When Zr2TiAl in Fm-3m is calculated with HSE06, the net magnetic moment μ is 0.7 μB/atom.